formula  functional  remark  reaction threshold energy from thermochemistry at 0 K [eV]
electron-attachment-induced fragmentation of vapor-phase BO2 into BO⁻ and neutral O  r²SCAN-D4//ωB97X-D3(BJ)  not checked against measurements  3.48
the gas-phase dissociative electron attachment e⁻ + Sn(nBu)Cl2 → SnCl2 + nBu⁻  ωB97M-V//ωB97X-D3(BJ)  not checked against measurements  0.94
gas-phase dissociative electron attachment e⁻ + InEt → In + C2H5⁻  PBE0-D3(BJ)//ωB97X-D3(BJ)  not checked against measurements  2.24
electron-attachment-induced fragmentation of vapor-phase CClBrI into CClI⁻ and neutral Br  ωB97M-V//ωB97X-D3(BJ)  not checked against measurements  0.38